Computed values

Crystal & System & Functional & Remark & Result \\
\hline
otherwise H-terminated 4H-SiC(000-1) & reaction H(g) + SiH2Cl* → SiH2* + HCl(g) (abstraction by a radical) at a surface C atom, a neighbouring C bears H, 0.98 nm² cell & transition-state theory on RPBE//r²SCAN+rVV10 & r2SCAN+rVV10 missed its lab check on barriers & log_10 r for barrier crossing from the gas phase (r in s⁻¹ per unoccupied site, p = 1 Torr, T = 1100 °C) 4.0; log_10 r for barrier crossing from the gas phase (r in s⁻¹ per unoccupied site, p = 1 Torr, T = 1350 °C) 4.3; log_10 r for barrier crossing from the gas phase (r in s⁻¹ per unoccupied site, p = 1 Torr, T = 1600 °C) 4.5 \\
low-cristobalite SiO2(101) with 4.9 single silanol groups per square nanometre & reaction O-HfCl2(OH)* + H2O → O-HfCl(OH)2* + HCl (co-reactant's ligand exchange; following O-H* + HfCl4 → O-HfCl3* + HCl and then O-HfCl3* + H2O → O-HfCl2(OH)* + HCl; the grafted Hf is bonded to one O and one OH of the surface), 1.63 nm² cell & transition-state theory on ωB97M-V//r²SCAN+rVV10 & r2SCAN+rVV10 missed its lab check on barriers; the products lie above the transition state & lg(r/s⁻¹) per free surface site, gas → TS, 1 Torr, 100 °C 1.0; lg(r/s⁻¹) per free surface site, gas → TS, 1 Torr, 200 °C 1.4; lg(r/s⁻¹) per free surface site, gas → TS, 1 Torr, 300 °C 1.6; lg(r/s⁻¹) per free surface site, gas → TS, 1 Torr, 400 °C 1.8; log10 k (s⁻¹) for barrier crossing from the adsorbed state, 100 °C 1.9; log10 k (s⁻¹) for barrier crossing from the adsorbed state, 200 °C 4.5 \\
H-terminated Si(001)-(2×1) with nonrebonded SB steps & reaction SnCl4(g) + H* → SnCl3* + HCl(g) (exchange with a surface group; the two bonds swap partners) at a surface Si atom at a step's edge, 4.73 nm² cell & transition-state theory on HSE06-D3(BJ)//r²SCAN+rVV10 & not checked against measurements & lg(r/s⁻¹) per free surface site, gas → TS, 1 Torr, 400 °C -6.2; lg(r/s⁻¹) per free surface site, gas → TS, 1 Torr, 600 °C -4.2; lg(r/s⁻¹) per free surface site, gas → TS, 1 Torr, 800 °C -2.9; lg(r/s⁻¹) per free surface site, gas → TS, 1 Torr, 1000 °C -2.0; log10 k (s⁻¹) for barrier crossing from the adsorbed state, 400 °C 1.6; log10 k (s⁻¹) for barrier crossing from the adsorbed state, 600 °C 4.2 \\
fluorinated β-Ga2O3(010) with 11.6 F/nm² & ligand transfer F* + SiCl4 → Cl* + SiFCl3, which hands Cl to a top Ga atom (originally bonded to 3 F and 2 O; already with 1 Cl in place of as many F), 1.37 nm² cell & transition-state theory on RPBE//r²SCAN+rVV10 & r2SCAN+rVV10 missed its lab check on barriers; a lower path may exist; the surface is metastable, as it has a lower form & log10 of the pseudo-first-order rate constant in s⁻¹ per free site, from the gas at 1 Torr and 150 °C -20.7; log10 of the pseudo-first-order rate constant in s⁻¹ per free site, from the gas at 1 Torr and 250 °C -16.5; log10 of the pseudo-first-order rate constant in s⁻¹ per free site, from the gas at 1 Torr and 350 °C -13.6 \\